DFT results

bare Mo(110), MoO2Cl2 adsorbed on a full inhibitor layer of isopropanol (bound by iPrOH → C3H7O* + ½ H2; 3.9 per nm²), less one molecule per cell,, 1.54 nm² cell, gas at 10 Pa
functional: transition-state theory on rev-vdW-DF2//r²SCAN+rVV10
remark: not checked against measurements; the inhibitors move aside, over an unknown barrier; with estimated vibrations
log10 of the equilibrium fractional coverage by the intact molecule, ignoring reactions (400 °C): 0.0

Ag_W defect in a free-standing 2H-WS2 monolayer
functional: rev-vdW-DF2
remark: such values missed their lab check
transition level above valence band (-1/-2): 2.36 eV
transition level below conduction band (-1/-2): -0.49 eV
transition level relative to the vacuum level (-1/-2): -3.57 eV

ZrNiGa (P-62m), r2SCAN structure
functional: r²SCAN with spin–orbit coupling
product ρλ of resistivity and mean free path (constant mean free path, along a): 224 ×10⁻¹⁶ Ω m²
product ρλ of resistivity and mean free path (constant mean free path, along c): 9.06 ×10⁻¹⁶ Ω m²
product ρλ of resistivity and mean free path (constant mean free path, from the conductivity's mean over directions): 25.1 ×10⁻¹⁶ Ω m²

amorphous SiO2 with 4.1 OH per nm², HfCl4 adsorbed on a full inhibitor layer of methanesulfonic acid (bound by MeSO3H + OH* → CH3SO3* + H2O; 3.4 per nm²), 1.45 nm² cell, gas at 10 Pa
functional: transition-state theory on optB88-vdW//r²SCAN+rVV10
remark: not checked against measurements; one patch of a glass that a learned potential made; the slab has a lower form; with estimated vibrations
log10 of the equilibrium fractional coverage by the intact molecule, ignoring reactions (250 °C): -2.8

bimolecular gas-phase addition step SiH4 + WO2Cl2 → WO(SiH3)(OH)Cl2
functional: ωB97X-D3(BJ)
H-Si distance (broken bond, in the product): 4.52 Å
H-Si Mayer bond order (broken bond, in the product): 0.00
W-Si distance (new bond in the product): 2.57 Å
W-Si Mayer bond order (new bond in the product): 0.94
H-O distance (new bond in the product): 0.97 Å
H-O Mayer bond order (new bond in the product): 0.92

NiAl (Pm-3m, no. 221), free-standing [100] NW (diameter 2.14 nm), 88 atoms per unit cell, composition Al44Ni44
functional: r²SCAN
remark: this method missed its lab check on elements' work functions
work function: 4.53 eV

amorphous In-Zn oxide (In:Zn = 1:1), O atom (bonded to 4 In; 3.98 Å from the defect) at interstitial H (charge +1; as a hydroxyl; nearest metals Zn at 2.3 Å, Zn at 2.5 Å, In at 2.6 Å, Zn at 2.9 Å and In at 2.9 Å)
functional: r²SCAN
remark: not checked against measurements; a learned potential made the glass; without the cell's charged background, about 0.2 eV higher per unit of positive charge; with the core hole its sign may differ
initial-state O 1s binding-energy shift (relative to its element's mean in the defect-free film): 0.42 eV
initial-state O 1s binding-energy shift (relative to the same atom without the defect): 0.01 eV

glassy InGaZnO4, O atom (bonded to 1 Ga and 2 Zn; 3.92 Å from the defect) at an O vacancy (charge +2; the missing O was bonded to 1 In, 1 Ga and 2 Zn; nearest metals Zn at 1.9 Å, Ga at 2.1 Å, Zn at 2.5 Å, In at 3.0 Å and Ga at 3.1 Å)
functional: LAK on r²SCAN geometries
remark: such values missed their lab check; a learned potential made the glass
quadrupole coupling C_Q of ¹⁷O: 5.09 MHz